DFT results

Formula, Case, Method, Remark, Result
"clean (2×2) adatom-reconstructed Si(111) surface, with rest atoms, after uptake of 2.6 Br atoms/nm²", "reaction HBr(g) → Br(surface) + 1/2 H2(g), 1.53 nm² surface cell", rev-vdW-DF2//r²SCAN+rVV10, r2SCAN+rVV10 missed its lab check on metals, "avg. reaction energy, zero to current coverage -1.78 eV"
asymmetric-dimer Si0.5Ge0.5(100)-p(2×2) dosed from the pristine state to 6.5 adsorbed Cl per nm², "reaction Cl(g) → Cl(surface), 1.23 nm² surface cell", RPBE//r²SCAN+rVV10, r2SCAN+rVV10 missed its lab check on metals; one random arrangement of the alloy, "avg. reaction energy, zero to current coverage -3.31 eV"
"I-substituted H/4H-SiC(0001) (one H atop each outermost Si, 3.1 H per nm² replaced)", "reaction H(surface) + 1/2 I2(g) → I(surface) + 1/2 H2(g), 0.98 nm² surface cell", rev-vdW-DF2//r²SCAN+rVV10, r2SCAN+rVV10 missed its lab check on metals; on the hexagonally stacked one of this polytype's two terraces, "avg. reaction energy, zero to current coverage -0.83 eV"
"Ge(111) whose top Ge atoms each carry one Cl, after 21.7 O per nm² have adsorbed", "reaction H2O(g) → O(surface) + H2(g), 1.25 nm² surface cell", HSE06//r²SCAN+rVV10, "r2SCAN+rVV10 missed its lab check on metals; a rebuilt layer, which a real surface needn't reach", "avg. reaction energy, zero to current coverage 0.24 eV"
"Ru(10-10) surface carrying 1.1 adsorbed sulfur atoms per nm², with no termination before adsorption", "reaction H2S(g) → S(surface) + H2(g), 0.92 nm² surface cell", r²SCAN+rVV10, this method missed its lab check; r2SCAN+rVV10's magnetism here may be an artefact, "avg. reaction energy, zero to current coverage -2.95 eV"
clean ZrN(100) surface after uptake of 4.8 Br atoms/nm², "reaction 1/2 Br2(g) → Br(surface), 0.84 nm² surface cell", r²SCAN+rVV10, not checked against measurements, "avg. reaction energy, zero to current coverage -2.96 eV; incremental reaction energy, averaged from 2.4 per nm² up to this coverage -2.81 eV"
"rearranged form of bare C54-TiSi2(001), after adsorbing 5.1 S per nm²", "reaction H2S(g) → S(surface) + H2(g), 1.57 nm² surface cell", r²SCAN+rVV10, "not checked against measurements; a rebuilt layer, which a real surface needn't reach", "avg. reaction energy, zero to current coverage -2.00 eV"
"initially bare β-Si3N4(10-10), after replacing 2.3 N per nm² by 3 Cl each", "reaction N(surface) + 3 HCl(g) → 3 Cl(surface) + NH3(g), 1.32 nm² cell", RPBE//r²SCAN+rVV10, "not checked against measurements; a rebuilt layer, which a real surface needn't reach", "avg. reaction energy, zero to current coverage -4.17 eV; incremental reaction energy, averaged from 1.5 per nm² up to this coverage -3.22 eV"
"SrO-terminated tetragonal SrTiO3(001), initially clean, with 0.8 HCl nm⁻² adsorbed", "reaction HCl(g) → HCl(surface, split or whole), 1.21 nm² surface cell", RPBE//r²SCAN+rVV10, not checked against measurements, "avg. reaction energy, zero to current coverage -2.27 eV"